{"compound": "gas-phase reaction Ge(OH) → Ge + OH", "method": "a collision-limit estimate on PBE0-D3(BJ)", "remark": "not checked against measurements", "upper-limit estimate of log10(k∞ / s⁻¹) at T = 200 °C": -28.8, "upper-limit estimate of log10(k∞ / s⁻¹) at T = 300 °C": -21.0, "upper-limit estimate of log10(k∞ / s⁻¹) at T = 400 °C": -15.6}
{"compound": "H-terminated Si0.5Ge0.5(100)-(2×1) (one H per dimer atom)", "system": "reaction Ge2H6 → GeH2(GeH3)* + H* (opening one of the surface's Si-Ge bonds), 1.22 nm² cell, gas at 10 Pa", "method": "transition-state theory on ωB97M-V//r2SCAN+rVV10", "remark": "r2SCAN+rVV10 missed its lab check on sticking probabilities; one random arrangement of the alloy; with estimated vibrations", "Arrhenius Ea of the reaction from the adsorbed state at 250 °C [eV]": 2.17, "log10(k/s⁻¹) from the adsorbed state at 250 °C": -8.1, "log10 of the backward rate constant (s⁻¹) at 250 °C": -9.4, "lg of the reactive collision probability at the surface at 250 °C": -20.0}
{"compound": "alpha-quartz silicon(IV) oxide", "space_group": "#154", "system": "O_i, net spin 0 μB at charge 0 and 1 μB at charge -1", "method": "DD-r2SCAN", "remark": "a lower electronic state was found; from an extrapolated curve; such values missed their lab check", "E_rel (q = -1, from the q = 0 geometry) [eV]": 6.15}
{"compound": "free pair of neutral palladium and cadmium atoms", "system": "lowest electronic state found, relative to the separate atoms", "method": "scalar-relativistic MP2", "remark": "not checked against measurements", "pair potential V(r) at r = 0.9 Å [eV]": 376.7, "pair potential V(r) at r = 1 Å [eV]": 243.6, "pair potential V(r) at r = 1.1 Å [eV]": 159.3, "pair potential V(r) at r = 1.2 Å [eV]": 104.4, "pair potential V(r) at r = 1.3 Å [eV]": 68.22, "pair potential V(r) at r = 1.4 Å [eV]": 43.80}
{"compound": "perovskite phase of BiScO3", "system": "stress-free, space group R3c, pseudocubic axes a ≤ b ≤ c", "method": "PBEsol on r2SCAN+rVV10 geometries", "remark": "not checked against measurements", "mean Z*aa(Bi) [e]": 4.58, "average Born effective charge of Bi along the b axis [e]": 4.58, "⟨Z*cc⟩ of Bi [e]": 4.58, "mean Z*aa(Sc) [e]": 3.97, "average Born effective charge of Sc along the b axis [e]": 3.97, "⟨Z*cc⟩ of Sc [e]": 3.97}
{"compound": "aluminium nitride", "system": "Se_N, charge +1", "method": "r2SCAN", "Se off-site displacement Δr [Å]": 0.10}
{"compound": "fluorite-type PtAl2", "space_group": "Fm-3m", "method": "PBEsol", "cell length a [Å]": 5.896, "measured": "a = 5.91 Å (fluorite, 298 K)"}
{"compound": "fluorine substituting for oxygen in amorphous gallium zinc oxide with Ga:Zn = 1:2", "system": "at an O site originally bonded to Zn at 1.96 Å, Zn at 1.97 Å, Zn at 1.99 Å, Zn at 2.00 Å", "method": "r2SCAN", "remark": "a learned potential made the glass; not checked against measurements; one site in one model", "(+1/−1) transition level below the conduction band [eV]": -0.63}
{"compound": "amorphous In-Ga oxide (In:Ga = 1:1)", "system": "In atom (with a share of the trapped electrons; neighbours O at 2.08, 2.14 and 2.16 Å; nearest metal In at 2.73 Å; 2.53 Å from the defect) at interstitial H (charge -1; as a hydroxyl; nearest metals Ga at 2.3 Å, In at 2.5 Å, In at 2.8 Å, In at 3.1 Å and In at 3.4 Å)", "method": "r2SCAN", "remark": "such values missed their lab check, which had only other elements; a learned potential made the glass; metals trap two of the electrons, and in HSE06 such forms are almost never as stable as charge +1; includes a lasting rearrangement of the glass", "C_Q(¹¹⁵In) [MHz]": -437, "asymmetry parameter of the nuclear quadrupole interaction": 0.11}
{"compound": "amorphous In-Ga-Zn oxide (In:Ga:Zn = 1:1:2)", "system": "In atom (bonded to 5 O at 2.04 to 2.23 Å), defect-free, quenched sample 6", "method": "r2SCAN", "remark": "such values missed their lab check, which had only other elements; a learned potential made the glass", "C_Q(¹¹⁵In) [MHz]": -228, "asymmetry parameter of the nuclear quadrupole interaction": 0.82}
{"compound": "bare Mo(110) slab", "system": "reaction MoO2Cl2 → MoO2Cl* + Cl* at a full inhibitor layer of benzotriazole (bound by benzotriazole → C6H5N3*; 2.0 per nm²), 1.54 nm² cell, gas at 10 Pa", "method": "transition-state theory on r2SCAN+rVV10", "remark": "not checked against measurements; the inhibitors move aside, over an unknown barrier; the product can fall back, so it assumes a further step that takes 1 s; with estimated vibrations", "log10 of the net turnover frequency in s⁻¹ at 250 °C, neglecting competing reactions": -2.5, "log10 of the net turnover frequency in s⁻¹ at 400 °C, neglecting competing reactions": -1.9, "log10 of the net turnover frequency in s⁻¹ at 550 °C, neglecting competing reactions": -1.6}
{"compound": "a-InGaZnO4", "system": "Ga atom (with a share of the trapped electrons; neighbours O at 1.87, 1.88 and 1.93 Å; nearest metal In at 2.66 Å; 2.78 Å from the defect) at interstitial H (charge -1; as a hydroxyl; nearest metals Zn at 2.4 Å, Zn at 2.4 Å, Zn at 2.5 Å, In at 2.7 Å and Ga at 2.8 Å)", "method": "r2SCAN", "remark": "a learned potential made the glass; metals trap two of the electrons, and in HSE06 such forms are almost never as stable as charge +1; includes a lasting rearrangement of the glass", "increase in s-electron count within the atomic sphere relative to the same atom without the defect": 0.05}
{"compound": "N(CH3)3(ads) on Co(0001)", "method": "detailed balance with unit sticking on r2SCAN+rVV10//rev-vdW-DF2", "remark": "the same calculation in rev-vdW-DF2 missed its lab check on binding energies", "log₁₀ of the desorption rate coefficient in s⁻¹ at 200 °C": 4.7, "log₁₀ of the desorption rate coefficient in s⁻¹ at 300 °C": 6.8, "log₁₀ of the desorption rate coefficient in s⁻¹ at 400 °C": 8.2}
{"compound": "the gas-phase reaction Ga(OH) → Ga + OH", "method": "a collision-limit estimate on ωB97M(2)//PBE0-D3(BJ)", "remark": "not checked against measurements", "upper-limit estimate of log10(k∞ / s⁻¹) at T = 200 °C": -35.3, "upper-limit estimate of log10(k∞ / s⁻¹) at T = 300 °C": -26.4, "upper-limit estimate of log10(k∞ / s⁻¹) at T = 400 °C": -20.2}
{"compound": "loss of one F atom from adsorbed CH3F to the Al/Ir-terminated IrAl(110) surface, leaving CH3* and F*", "method": "harmonic transition-state theory on rev-vdW-DF2", "remark": "this method missed its lab check on barriers", "log10 kf(200 °C) in s⁻¹": 4.0, "log10 kf(300 °C) in s⁻¹": 5.6, "log10 kf(400 °C) in s⁻¹": 6.8, "log10 of the backward rate constant in site⁻¹ s⁻¹ at 300 °C and unit coverages": -4.0, "base-10 logarithm of the reactive sticking coefficient at 300 °C": -6.9}
{"compound": "zinc monoxide", "system": "Ag_i migration, path: the lowest for long-range travel within one plane, charge +1", "method": "r2SCAN", "remark": "a rival form or path lies close; not checked against measurements", "minimum eigenvalue of ΔPij = Pij(saddle) − ⟨Pij(ground state)⟩, averaged over orientations, P being the elastic dipole tensor (positive for expansion) [eV]": 2.2, "intermediate principal component of the activation elastic dipole, saddle point minus orientation-averaged ground state (positive if it expands the crystal) [eV]": 3.3, "largest eigenvalue of ΔPij = Pij(saddle) − ⟨Pij(ground state)⟩ averaged over orientations (positive for lattice expansion) [eV]": 3.4}
{"compound": "2H-WSe2", "space_group": "P63/mmc", "system": "Re on W's site", "method": "DD-RSH-CAM", "zero-phonon line (ZPL) for hole capture at q = 0 [eV]": 1.02, "lattice relaxation energy for hole capture by the 0 charge state [eV]": 0.26, "average phonon energy for hole capture in charge state 0 [meV]": 17, "HR factor S, lower limit (h⁺ capture, charge state 0)": 15.3, "ΔEb (classical, nonradiative hole capture, q = 0) [eV]": 0.56, "emission peak energy for radiative hole capture in charge state 0 [eV]": 0.76}
{"compound": "an isolated pair of neutral Li and Ba atoms", "system": "lowest electronic state found, head-on collision, by centre-of-mass energy", "method": "scalar-relativistic Hartree-Fock", "remark": "not checked against measurements", "distance of closest approach at 1 eV [Å]": 2.522, "distance of closest approach at 3 eV [Å]": 1.940, "distance of closest approach at 10 eV [Å]": 1.494, "distance of closest approach at 30 eV [Å]": 1.153, "distance of closest approach at 100 eV [Å]": 0.806, "distance of closest approach at 300 eV [Å]": 0.562}
{"compound": "dissociative ionization of gaseous HfH3 into HfH2 + H⁺ + 2 e⁻ by electron impact", "method": "B2GP-PLYP-D3(BJ)//ωB97X-D3(BJ)", "remark": "not checked against measurements", "Eth (thermochemical, 0 K) [eV]": 16.74}
{"compound": "t-HfO2 (101) slab in vacuum (P42/nmc, 6 cation layers)", "system": "indexed on a 3.6 × 3.6 × 5.2 Å cell, bare", "method": "r2SCAN+rVV10", "remark": "the same calculation in HSE06 missed its lab check; the k-mesh can miss a band edge", "IE from the bulk valence band edge (two-face mean) [eV]": 7.66}
{"compound": "clean Mo(110) vs. amorphous SiO2 with 4.1 OH/nm²", "system": "initial uptake of Mo(CO)6 after the inhibitor ethanol (100 Pa; a layer with a one-molecule gap in each cell wherever it stays), precursor at 10 Pa", "method": "transition-state theory on rev-vdW-DF2//r2SCAN+rVV10 (no better than guessing on published processes)", "remark": "this method missed its lab check on sticking probabilities; first steps on ideal surfaces, not a film's selectivity; one patch of a glass that a learned potential made; the slab has a lower form; this approach missed its lab check on selectivity; uptake on Mo(110) is rough", "log10 of the ratio of the uptake rate on Mo(110) to that on SiO2 at 150 °C": 11.6, "log10 of the ratio of the uptake rate on Mo(110) to that on SiO2 at 250 °C": 10.3, "log10 of the ratio of the uptake rate on Mo(110) to that on SiO2 at 350 °C": 9.3}
{"compound": "free pair of neutral fluorine and lanthanum atoms", "system": "lowest electronic state found, relative to the separate atoms", "method": "scalar-relativistic LDA", "remark": "not checked against measurements", "pair potential V(r) at r = 1.2 Å [eV]": 18.24, "pair potential V(r) at r = 1.3 Å [eV]": 8.050, "pair potential V(r) at r = 1.4 Å [eV]": 1.678, "pair potential V(r) at r = 1.5 Å [eV]": -2.406, "pair potential V(r) at r = 1.6 Å [eV]": -5.018}
{"compound": "bare Ru(0001) slab", "system": "bis(ethylcyclopentadienyl)ruthenium adsorbed on a full inhibitor layer of (dimethylamino)trimethylsilane (bound by SiMe3(NMe2) → SiC5H14N* + ½ H2; 1.9 per nm²), 1.57 nm² cell, gas at 10 Pa", "method": "transition-state theory on rev-vdW-DF2//r2SCAN+rVV10", "remark": "not checked against measurements; with estimated vibrations", "log10(θ) at adsorption-desorption equilibrium for the intact molecule, 250 °C, reactions ignored": -9.8}
{"compound": "amorphous In-Ga-Zn oxide (In:Ga:Zn = 10:1:1)", "system": "In atom (neighbours O at 2.03, 2.09, 2.09 and 2.24 Å; nearest metal In at 3.15 Å; 2.23 Å from the defect) at an O vacancy (charge +1; the missing O was bonded to 3 In and 1 Zn; nearest metals In at 2.2 Å, In at 2.2 Å, Zn at 2.7 Å, In at 2.8 Å and Zn at 3.7 Å)", "method": "r2SCAN", "remark": "a learned potential made the glass; this form is never the stable one in HSE06", "Ns↑ − Ns↓ in the atom's PAW sphere [electrons]": 0.009, "α minus β p-electron population in the atom's PAW sphere [electrons]": 0.011, "d component of the site-projected spin magnetisation (PAW sphere) [electrons]": 0.007}
{"compound": "4H-carborundum", "space_group": "#186", "system": "(O_i + O_i) complex, 4H polytype, charge +1, spin 1/2, about Cs symmetry, nucleus: Si with 1 O at 1.71 Å and 3 C at 1.84 to 1.86 Å, 2.53 Å from the atom with the most spin", "method": "HSE06", "remark": "this charge is never the stable one", "atomic spin population (Voronoi partitioning) [electrons]": 0.006, "Ns↑ − Ns↓ in the atom's PAW sphere [electrons]": 0.003, "Nd↑ − Nd↓ in the atom's PAW sphere [electrons]": 0.004}
{"compound": "wurtzite AlN with Ca on 16.7% of the cation sites and Ge on 16.7% of the cation sites", "system": "stress-free, one quasi-random Al32Ca8Ge8N48 cell", "method": "r2SCAN+rVV10", "ε⊥^S (static, E ⊥ c)": 9.20, "εzz (static, z ∥ c) at constant strain": 10.47}
{"compound": "c-diindium trioxide", "system": "(H_i + Ga_In) complex, in its lowest form at each charge", "method": "r2SCAN", "remark": "not checked against measurements", "minimum eigenvalue of the elastic dipole tensor P(q = +1), electron chemical potential at the VBM (positive for a defect that expands the host) [eV]": -6.5, "intermediate principal value of the elastic dipole tensor (positive = expansive) for charge state +1, Fermi level at the VBM [eV]": -4.5, "largest eigenvalue of the defect force-dipole tensor at charge +1, with the Fermi level at the valence band edge (positive when the defect expands the lattice) [eV]": -2.2}
{"compound": "Mo adatom on free-standing 1L 1H-WS2 with a V_W + 3V_S defect complex of adjacent sites, cut from the upper face", "system": "where it lands from above", "method": "r2SCAN+rVV10", "remark": "this method missed its lab check", "vertical displacement from the sheet midplane, upward positive [Å]": 0.28}
{"compound": "gaseous AlF", "system": "name: aluminium monofluoride", "method": "binary-encounter-Bethe (BEB) theory on Hartree-Fock orbitals with an ωB97M-V threshold", "remark": "not checked against measurements", "total cross section for ionization by electron impact at 70 eV [Å²]": 3.94, "total cross section for ionization by electron impact at 100 eV [Å²]": 3.78, "total cross section for ionization by electron impact at 200 eV [Å²]": 3.01, "total cross section for ionization by electron impact at 500 eV [Å²]": 1.80, "total cross section for ionization by electron impact at 1000 eV [Å²]": 1.10}
{"compound": "gas-phase dissociation HfF4(SMe2) → HfF4 + Me2S", "method": "B2GP-PLYP-D3(BJ)//ωB97X-D3(BJ)", "remark": "not checked against measurements", "BDE(0 K) [eV]": 0.85}
{"compound": "aqueous cleavage of the Si-As bond of Si(OH)3-AsH2 (a cluster model of arsenic-doped silicon) by OH⁻", "system": "3 further explicit waters, etchant at 1 mol/L, associative path", "method": "r2SCAN-D4/SMD//B3LYP-D4", "remark": "this method missed its lab check; in ωB97M-V/SMD it lies below a neighboring minimum, so is no barrier from that side", "Gibbs free energy change ΔG on going from the separated reactants to the second TS (Si–As scission) at 25 °C [kJ/mol]": 1.5}
{"compound": "elemental silicon", "system": "(N_i + Bi_Si) complex, charge +2, Cs symmetry, local vibrational mode: the highest of 3", "method": "HSE06 at r2SCAN's lattice", "harmonic vibrational frequency (64-site supercell, single k-point) [cm^-1]": 891}